Q: What does optB88-vdW//rev-vdW-DF2 give for the reaction Ru(cymene)(chd)* → Ru(cyclo[CH2CHCHCHCHCH])(cymene)* + H* on Ru(0001) precovered with 7.5 O per nm² (1.59 nm² cell, chd: 1,3-cyclohexadiene, cymene: p-cymene) (remark: the same calculation in rev-vdW-DF2 missed its lab check on clean surfaces' barriers; includes a transfer of charge that depends on the cell, and is probably overstated)?
A: The energy barrier for the surface reaction from the adsorbed initial state is 0.71 eV.